[r2SCAN+SOC] Ca2 H1 N1 in Fd-3m: spin splitting of the valence band = 0.00 meV, spin-splitting coefficient α_VB = 0.00 eV Å, conduction-band spin splitting Δ_c = 0.00 meV, CB spin-splitting coefficient α = 0.00 eV Å
[DFT-r2SCAN] BaNi2Zn9 in I41/amd: nearest-neighbour Ni–Zn distance = 2.49 Å, nearest-neighbour Ba–Zn distance = 3.37 Å